According to r²SCAN, a Zn atom (neighbours O at 1.96, 2.01 and 2.03 Å; H at 1.68 Å; nearest metal In at 3.09 Å; 1.68 Å from the defect) at an O vacancy holding one H (charge -1; as H on metal; the missing O was bonded to 2 In and 2 Zn; nearest metals Zn at 1.9 Å, In at 2.2 Å, In at 2.3 Å, Zn at 2.3 Å and Zn at 3.0 Å) in amorphous multicomponent oxide with In, Ga and Zn cations in a mole ratio of 3:1:1 (remark: not checked against measurements; a learned potential made the glass; it may ionize in a larger cell; metals trap two of the electrons, and in HSE06 such forms are almost never as stable as charge +1; without the cell's charged background, about 0.2 eV higher per unit of positive charge; with the core hole its sign may differ) has a Zn 1s BE shift (initial state only) vs. mean Zn BE of the defect-free film of 0.29 eV and an initial-state chemical shift of the Zn 1s XPS binding energy from the same atom's defect-free value of 0.44 eV. According to r²SCAN, a Zn atom (bonded to 4 O; 3.71 Å from the defect) at an O vacancy holding one H (charge +1; as H on metal; the missing O was bonded to 1 In and 2 Zn; nearest metals Zn at 1.8 Å, Zn at 1.9 Å, In at 2.4 Å, In at 3.4 Å and Zn at 3.5 Å) in non-crystalline In-Zn oxide of metal composition In:Zn = 1:1 (remark: not checked against measurements; a learned potential made the glass; without the cell's charged background, about 0.2 eV higher per unit of positive charge; with the core hole its sign may differ) has a Zn 1s BE shift (initial state only) vs. mean Zn BE of the defect-free film of -0.14 eV and an initial-state chemical shift of the Zn 1s XPS binding energy from the same atom's defect-free value of -0.09 eV. According to r²SCAN, a Zn atom (bonded to 4 O; to 5 O without the defect; 2.42 Å from the defect) at interstitial H (charge -1; as a hydroxyl; nearest metals Zn at 2.4 Å, Zn at 2.5 Å, Zn at 2.7 Å, Zn at 2.8 Å and In at 2.8 Å) in non-crystalline In-Zn oxide of metal composition In:Zn = 1:5 (remark: not checked against measurements; a learned potential made the glass; it may ionize in a larger cell; metals trap two of the electrons, and in HSE06 such forms are almost never as stable as charge +1; includes a lasting rearrangement of the glass; without the cell's charged background, about 0.2 eV higher per unit of positive charge; with the core hole its sign may differ) has a Zn 1s BE shift (initial state only) vs. mean Zn BE of the defect-free film of 0.47 eV and an initial-state chemical shift of the Zn 1s XPS binding energy from the same atom's defect-free value of 0.51 eV. At the r²SCAN level, a Zn atom (bonded to 4 O; 3.38 Å from the defect) at an O vacancy holding two H (charge +2; as one H on metal and a hydroxyl; the missing O was bonded to 1 Ga and 3 Zn; nearest metals Ga at 1.7 Å, Zn at 2.1 Å, Zn at 2.3 Å, Zn at 2.9 Å and Ga at 3.4 Å) in non-crystalline Ga-Zn oxide of metal composition Ga:Zn = 1:2 (remark: not checked against measurements; a learned potential made the glass; without the cell's charged background, about 0.2 eV higher per unit of positive charge; with the core hole its sign may differ) shows a Zn 1s BE shift (initial state only) vs. mean Zn BE of the defect-free film of 0.19 eV and an initial-state chemical shift of the Zn 1s XPS binding energy from the same atom's defect-free value of 0.10 eV. At the r²SCAN level, a Zn atom (bonded to 5 O; to 4 O without the defect; 2.64 Å from the defect) at interstitial H (charge -1; as a hydroxyl; nearest metals Zn at 2.4 Å, Ga at 2.4 Å, Zn at 2.4 Å, Zn at 2.6 Å and Ga at 3.2 Å) in amorphous Ga-Zn oxide (Ga:Zn = 1:1) (remark: not checked against measurements; a learned potential made the glass; metals trap two of the electrons; includes a lasting rearrangement of the glass; without the cell's charged background, about 0.2 eV higher per unit of positive charge; with the core hole its sign may differ) shows a Zn 1s BE shift (initial state only) vs. mean Zn BE of the defect-free film of -0.40 eV and an initial-state chemical shift of the Zn 1s XPS binding energy from the same atom's defect-free value of -0.40 eV. According to r²SCAN, a Zn atom (bonded to 4 O; to 5 O without the defect; 2.51 Å from the defect) at an O vacancy with one H 3.9 Å away (charge -1; as H on metal; the missing O was bonded to 1 In, 2 Ga and 1 Zn; the metals nearest to the vacant site are Ga at 1.8 Å, In at 2.0 Å, In at 2.2 Å, Zn at 2.5 Å and In at 3.2 Å) in amorphous In-Ga-Zn oxide (In:Ga:Zn = 1:2:1) (remark: not checked against measurements; a learned potential made the glass; the structure isn't a minimum in HSE06; metals trap two of the electrons, and in HSE06 such forms are almost never as stable as charge +1; without the cell's charged background, about 0.2 eV higher per unit of positive charge; with the core hole its sign may differ) has a Zn 1s BE shift (initial state only) vs. mean Zn BE of the defect-free film of 0.00 eV and an initial-state chemical shift of the Zn 1s XPS binding energy from the same atom's defect-free value of -0.28 eV. According to r²SCAN, a Zn atom (bonded to 4 O; 3.39 Å from the defect) at interstitial H (charge -1; as H on metal; nearest metals Zn at 1.7 Å, In at 1.9 Å, Zn at 2.9 Å, Zn at 3.4 Å and Ga at 3.5 Å) in amorphous In-Ga-Zn oxide (In:Ga:Zn = 2:1:3) (remark: not checked against measurements; a learned potential made the glass; usually not the lowest form at this charge; includes a lasting rearrangement of the glass; without the cell's charged background, about 0.2 eV higher per unit of positive charge; with the core hole its sign may differ) has a Zn 1s BE shift (initial state only) vs. mean Zn BE of the defect-free film of 0.22 eV and an initial-state chemical shift of the Zn 1s XPS binding energy from the same atom's defect-free value of 0.01 eV. According to r²SCAN, a Zn atom (bonded to 4 O; 3.25 Å from the defect) at an O vacancy holding one H (charge -1; as H on metal; the missing O was bonded to 4 Zn; nearest metals Zn at 1.9 Å, Zn at 2.0 Å, Zn at 2.1 Å, Zn at 2.2 Å and Zn at 3.4 Å) in non-crystalline Ga-Zn oxide of metal composition Ga:Zn = 1:5 (remark: not checked against measurements; a learned potential made the glass; it may ionize in a larger cell; metals trap two of the electrons, and in HSE06 such forms are almost never as stable as charge +1; without the cell's charged background, about 0.2 eV higher per unit of positive charge; with the core hole its sign may differ) has a Zn 1s BE shift (initial state only) vs. mean Zn BE of the defect-free film of -0.40 eV and an initial-state chemical shift of the Zn 1s XPS binding energy from the same atom's defect-free value of -0.04 eV. According to r²SCAN, a Zn atom (bonded to 4 O; 2.35 Å from the defect) at interstitial H (charge -1; as a hydroxyl; nearest metals Zn at 2.2 Å, Zn at 2.4 Å, Zn at 2.5 Å, In at 2.7 Å and In at 2.7 Å) in non-crystalline In-Zn oxide of metal composition In:Zn = 1:2 (remark: not checked against measurements; a learned potential made the glass; metals trap two of the electrons, and in HSE06 such forms are almost never as stable as charge +1; includes a lasting rearrangement of the glass; without the cell's charged background, about 0.2 eV higher per unit of positive charge; with the core hole its sign may differ) has a Zn 1s BE shift (initial state only) vs. mean Zn BE of the defect-free film of -0.12 eV and an initial-state chemical shift of the Zn 1s XPS binding energy from the same atom's defect-free value of 0.12 eV. At the r²SCAN level, a Zn atom (neighbours O at 1.93, 1.97 and 2.01 Å; H at 1.65 Å; nearest metal Zn at 2.77 Å; 1.65 Å from the defect) at interstitial H (charge -1; as H on metal; nearest metals Zn at 1.6 Å, Ga at 1.7 Å, Ga at 3.5 Å, In at 3.5 Å and In at 3.6 Å) in amorphous In-Ga-Zn oxide (In:Ga:Zn = 1:1:2) (remark: not checked against measurements; a learned potential made the glass; usually not the lowest form at this charge; without the cell's charged background, about 0.2 eV higher per unit of positive charge; with the core hole its sign may differ) shows a Zn 1s BE shift (initial state only) vs. mean Zn BE of the defect-free film of 0.15 eV and an initial-state chemical shift of the Zn 1s XPS binding energy from the same atom's defect-free value of -0.07 eV. At the r²SCAN level, a Zn atom (bonded to 4 O; 2.37 Å from the defect) (the lower in shift of 2 such) at interstitial H (charge -1; as H on metal; nearest metals Zn at 1.6 Å, Zn at 2.4 Å, Zn at 2.4 Å, Zn at 2.7 Å and Zn at 3.2 Å) in amorphous In-Zn oxide (In:Zn = 1:3) (remark: not checked against measurements; a learned potential made the glass; usually not the lowest form at this charge; includes a lasting rearrangement of the glass; without the cell's charged background, about 0.2 eV higher per unit of positive charge; with the core hole its sign may differ) shows a Zn 1s BE shift (initial state only) vs. mean Zn BE of the defect-free film of -0.54 eV and an initial-state chemical shift of the Zn 1s XPS binding energy from the same atom's defect-free value of -0.16 eV. According to r²SCAN, a Zn atom (bonded to 4 O and 1 H; to 5 O without the defect; 1.85 Å from the defect) at interstitial H (charge -1; as H on metal; nearest metals In at 1.8 Å, Zn at 1.9 Å, Ga at 2.3 Å, In at 2.6 Å and In at 3.5 Å) in amorphous multicomponent oxide with In, Ga and Zn cations in a mole ratio of 2:3:1 (remark: not checked against measurements; a learned potential made the glass; usually not the lowest form at this charge; includes a lasting rearrangement of the glass; without the cell's charged background, about 0.2 eV higher per unit of positive charge; with the core hole its sign may differ) has a Zn 1s BE shift (initial state only) vs. mean Zn BE of the defect-free film of 0.74 eV and an initial-state chemical shift of the Zn 1s XPS binding energy from the same atom's defect-free value of 0.23 eV. According to r²SCAN, a Zn atom (neighbours O at 1.92, 1.93, 2.01 and 2.04 Å; nearest metal Ga at 2.83 Å) in amorphous InGaZnO4 quenched at 3 K/ps (sample 6, generated by quenching, no defect introduced) (remark: not checked against measurements; a learned potential made the glass) has a Zn 1s BE shift (initial state only) vs. mean Zn BE of the defect-free film of -0.22 eV.